r2SCAN meta-GGA predicts that interstitial Au in ferroelectric lithium tantalate (remark: the guest may have taken a host atom's site; this charge state isn't settled) has a shortest Au–O bond length, q = +3 of 2.15 Å.
r2SCAN meta-GGA gives substitutional Au on the Y site in trigonal yttrium oxyfluoride (remark: this charge state isn't settled) a shortest Au–O bond length, q = +4 of 1.95 Å, a displacement of Au from the lattice site in charge state +4 of 0.12 Å, a shortest Au–O bond length, q = +3 of 1.95 Å, a displacement of Au from the lattice site in charge state +3 of 0.13 Å, a shortest Au–O bond length, q = +1 of 1.94 Å and a displacement of Au from the lattice site in charge state +1 of 1.00 Å.